We ran HSE06 on r2SCAN geometries on a metal with a share of the trapped electrons at interstitial H (charge -1; with two electrons trapped on metals) in amorphous phase of In-Ga-Zn-O with 1:3:6 cation stoichiometry (remark: such values missed their lab check; a learned potential made the glass; some sites may ionize in a larger cell; most sites include a lasting rearrangement of the glass; most sites are probably less stable than at charge +1) and found that its absolute ⁶⁷Zn C_Q (mean of 29 sites where that metal is Zn) is 21.5 MHz, its lowest absolute value of C_Q(⁶⁷Zn) across 29 Zn-occupied sites is 7.4 MHz, its largest absolute ⁶⁷Zn quadrupole coupling constant C_Q among 29 sites occupied by Zn is 42.4 MHz and its spread (1 s.d.) in the absolute value of the nuclear quadrupole coupling constant C_Q of ⁶⁷Zn among 29 sites where the atom is zinc is 7.9 MHz. When a metal with a share of the trapped electrons at an O vacancy holding one H (charge -1; with two electrons trapped on metals) in indium zinc oxide (amorphous, 1 In per 2 Zn) is calculated with LAK on r2SCAN geometries (remark: such values missed their lab check; a learned potential made the glass; most sites may ionize in a larger cell; some sites include a lasting rearrangement of the glass; most sites are probably less stable than at charge +1), the absolute ⁶⁷Zn C_Q (mean of 19 sites where that metal is Zn) is 22.5 MHz, the lowest absolute value of C_Q(⁶⁷Zn) across 19 Zn-occupied sites is 7.0 MHz, the largest absolute ⁶⁷Zn quadrupole coupling constant C_Q among 19 sites occupied by Zn is 47.0 MHz, the spread (1 s.d.) in the absolute value of the nuclear quadrupole coupling constant C_Q of ⁶⁷Zn among 19 sites where the atom is zinc is 12.6 MHz, the ⁶⁷Zn NQCC magnitude abs(C_Q), averaged over the 4 sites where it is bonded to 2 O is 43.4 MHz and the ⁶⁷Zn NQCC magnitude abs(C_Q), averaged over the 15 sites where it is bonded to 3 O is 16.9 MHz. When a metal with a share of the trapped electrons at an O vacancy (charge 0) in amorphous phase of In-Ga-Zn-O with 5:1:6 cation stoichiometry is calculated with DFT-r2SCAN (remark: such values missed their lab check; a learned potential made the glass; some sites may ionize in a larger cell; some sites include a lasting rearrangement of the glass), the absolute ⁶⁷Zn C_Q (mean of 9 sites where that metal is Zn) is 15.1 MHz, the lowest absolute value of C_Q(⁶⁷Zn) across 9 Zn-occupied sites is 6.2 MHz, the largest absolute ⁶⁷Zn quadrupole coupling constant C_Q among 9 sites occupied by Zn is 19.8 MHz, the spread (1 s.d.) in the absolute value of the nuclear quadrupole coupling constant C_Q of ⁶⁷Zn among 9 sites where the atom is zinc is 5.1 MHz, the site-averaged magnitude of the ⁷¹Ga NMR quadrupolar coupling C_Q (7 such Ga sites) is 14.1 MHz and the minimum magnitude of C_Q(⁷¹Ga) over 7 such Ga sites is 10.2 MHz. We ran HSE06 on r2SCAN geometries on the metal atom (of those within 4 Å) whose 1s level changes most at an O vacancy (charge +2) in amorphous In-Ga-Zn oxide (In:Ga:Zn = 3:1:1) (remark: such values missed their lab check; a learned potential made the glass; some sites include a lasting rearrangement of the glass) and found that its absolute ⁶⁷Zn C_Q (mean of 8 sites where that metal is Zn) is 42.2 MHz, its lowest absolute value of C_Q(⁶⁷Zn) across 8 Zn-occupied sites is 23.0 MHz, its largest absolute ⁶⁷Zn quadrupole coupling constant C_Q among 8 sites occupied by Zn is 51.5 MHz, its spread (1 s.d.) in the absolute value of the nuclear quadrupole coupling constant C_Q of ⁶⁷Zn among 8 sites where the atom is zinc is 10.3 MHz, its ⁶⁷Zn NQCC magnitude abs(C_Q), averaged over the 3 sites where it is bonded to 3 O is 48.3 MHz and its ⁶⁷Zn NQCC magnitude abs(C_Q), averaged over the 5 sites where it is bonded to 4 O is 38.6 MHz. When a metal with a share of the trapped electrons at interstitial H (charge -1; with two electrons trapped on metals) in indium zinc oxide (amorphous, 1 In per 1 Zn) is calculated with LAK on r2SCAN geometries (remark: such values missed their lab check; a learned potential made the glass; most sites may ionize in a larger cell; most sites include a lasting rearrangement of the glass; most sites are probably less stable than at charge +1), the absolute ⁶⁷Zn C_Q (mean of 13 sites where that metal is Zn) is 17.0 MHz, the lowest absolute value of C_Q(⁶⁷Zn) across 13 Zn-occupied sites is 9.6 MHz, the largest absolute ⁶⁷Zn quadrupole coupling constant C_Q among 13 sites occupied by Zn is 29.4 MHz and the spread (1 s.d.) in the absolute value of the nuclear quadrupole coupling constant C_Q of ⁶⁷Zn among 13 sites where the atom is zinc is 6.1 MHz. When a metal with a share of the trapped electrons at interstitial H (charge -1; with two electrons trapped on metals) in amorphous phase of In-Ga-Zn-O with 4:1:1 cation stoichiometry is calculated with DFT-r2SCAN (remark: such values missed their lab check; a learned potential made the glass; most sites may ionize in a larger cell; some sites include a lasting rearrangement of the glass; most sites are probably less stable than at charge +1), the absolute ⁶⁷Zn C_Q (mean of 4 sites where that metal is Zn) is 29.9 MHz, the lowest absolute value of C_Q(⁶⁷Zn) across 4 Zn-occupied sites is 15.5 MHz, the largest absolute ⁶⁷Zn quadrupole coupling constant C_Q among 4 sites occupied by Zn is 47.3 MHz and the spread (1 s.d.) in the absolute value of the nuclear quadrupole coupling constant C_Q of ⁶⁷Zn among 4 sites where the atom is zinc is 15.1 MHz.